Within DFT-HSE06, C₁₂H₁₀CuIN₄ [P1̄] is found to have a calculated direct gap E_g^dir of 3.35 eV, a calculated band gap with SOC of 3.30 eV and a calculated direct band gap with SOC of 3.32 eV.

Br₆PuSn [C2/m] was studied in r²SCAN+rVV10 shifted to the HSE06 gap, where its long-wavelength index of refraction equals 3.23, its electronic dielectric constant equals 10.4, its RI at 589 nm equals 2.16, its static electronic birefringence equals 2.214, its refractive-index anisotropy at 589 nm equals 0.100 and its direct optical absorption onset E_onset at 1 μm⁻¹ equals 0.61 eV.